First-principles data

LiV2OF7 [No. 44]
functional: r²SCAN+U
remark: the magnetic order is undecided
net spin moment: 0.18 μB per atom

CeThC [P4/nmm]
functional: r2SCAN meta-GGA
net spin moment: 0.00 μB per atom

CsLiNpS3 [No. 63]
functional: r2SCAN meta-GGA
net spin moment: 0.00 μB per atom

K2VO2(AsO4) [No. 26]
functional: r2SCAN meta-GGA
net spin moment: 0.00 μB per atom

ZrAl4 [No. 129]
functional: r2SCAN meta-GGA
net spin moment: 0.00 μB per atom

NaAuS [No. 138]
functional: r²SCAN+rVV10
net spin moment: 0.00 μB per atom

TlBiFe2O5 [No. 123]
functional: r²SCAN+U
net spin moment: 0.00 μB per atom

MoB2O6 [No. 1]
functional: r2SCAN meta-GGA
net spin moment: 0.00 μB per atom

Zr2Be [No. 139]
functional: DFT (PBE)
net spin moment: 0.00 μB per atom

Li2FeSiO4 [P21]
functional: r²SCAN+U
net spin moment: 0.00 μB per atom

Na3BiCo2W2O12 [No. 1]
functional: r²SCAN+U
net spin moment: 0.00 μB per atom

CaGdCoO4 [No. 107]
functional: r2SCAN meta-GGA
net spin moment: 0.00 μB per atom

UWO5 [No. 17]
functional: r²SCAN+U
remark: the magnetic order is undecided
net spin moment: 0.07 μB per atom

nickel digermanide [No. 64]
functional: r2SCAN meta-GGA
net spin moment: 0.00 μB per atom

NaSnAs [P63mc]
functional: r²SCAN+rVV10
net spin moment: 0.00 μB per atom

Na3(HPO4)(H2PO4) [No. 1]
functional: r2SCAN meta-GGA
net spin moment: 0.00 μB per atom

Cs3CoF5 [No. 215]
functional: r2SCAN meta-GGA
net spin moment: 0.33 μB per atom

Sr2CuFeO4 [Fmmm]
functional: DFT (PBE)
net spin moment: 0.00 μB per atom

UCuPO [No. 129]
functional: r2SCAN meta-GGA
net spin moment: 0.00 μB per atom

TlCaF3 [No. 160]
functional: HSE06 hybrid DFT
net spin moment: 0.00 μB per atom

Zn3MnTe4 [No. 215]
functional: r²SCAN+rVV10
net spin moment: 0.00 μB per atom

LiMn2ZnN [No. 123]
functional: r2SCAN meta-GGA
net spin moment: 0.00 μB per atom

CsLi2CuS2 [I4/mmm]
functional: r²SCAN+rVV10
net spin moment: 0.00 μB per atom

Rb2CaF4 [No. 139]
functional: r2SCAN meta-GGA
net spin moment: 0.00 μB per atom